Calculations on P63mc MoN(11-20) on Fm-3m Li2O(111) with r²SCAN+rVV10 (remark: this method failed a lab check: work of separation) yield an ideal work of separation of 1.47 J m-2.

With r²SCAN+rVV10, we obtain for a tetragonal MoO2(101)/MgF2(110) junction a shortest nearest-neighbour distance across the interface of 2.00 Å and an interface dipole of -1.30 eV.

With HSE06 + SOC, we obtain for the In0.375Al0.625As0.5625P0.4375–InAlP (25% In) heterointerface (substrate: GaAs(001)) a conduction band offset ΔEc (positive if lower in the first layer) of -0.255 eV, a valence band offset ΔEv (positive if lower in the second layer) of 0.390 eV, a calculated band gap Eg of the first layer of 1.914 eV and a calculated band gap Eg of the second layer of 2.049 eV.

Calculations on AlInN2(010) [wurtzite (10-10)] with a HfS3(001) overlayer with r²SCAN+rVV10 with HSE06 band edges yield a valence band offset ΔEv (positive if lower in the substrate) of -0.57 eV and a conduction band offset ΔEc (positive if lower in the substrate) of -1.14 eV.

Calculations on crystalline MoAlN2 on top of amorphous HfSiO4, with 4.5 interfacial O atoms per nm² with r²SCAN (remark: a learned potential made the glass) yield a workfunction of the detached gate metal of 5.482 eV.

With r²SCAN+rVV10, we obtain for the Li2Pt(OH)6 bilayer a W_sep of 0.772 J m-2, an in-plane interlayer spring constant per unit area (k∥) of 194.1 GPa/nm and an interlayer gap between outermost atomic planes of 0.799 Å.

With r²SCAN+rVV10 with HSE06 band edges, we obtain for P-6m2 WN(10-10) on P4/nmm LaOF(001) (remark: this method failed a lab check: a barrier's change between two metals on one substrate) an electron barrier height of 3.46 eV and a hole barrier height of 2.93 eV.

With r²SCAN+rVV10 with HSE06 band edges, we obtain for InGaAs2(001) [zincblende (100)] with a Ba2SnO4(001) overlayer a valence band offset ΔEv (positive if lower in the substrate) of -2.95 eV and a conduction band offset ΔEc (positive if lower in the substrate) of 0.91 eV.